silicon carbide, He_{i} diffusion, 3C, q=0; DFT (r2SCAN) (remark: this method missed its lab check); migration barrier (in all three dimensions) 1.57 eV
silicon, Zr_{i} diffusion, q=0, unpaired electrons: 2; RPA+ on HSE06's orbitals (remark: At the lowest form or the saddle a carrier is only weakly bound, and spreads over much of the supercell; HSE06's own value at that k-point differs by 0.33 eV from that with the cell's usual sampling, so the defect's levels disperse or its state differs; The program warned of gap_may_close); migration barrier (in all three dimensions) 2.47 eV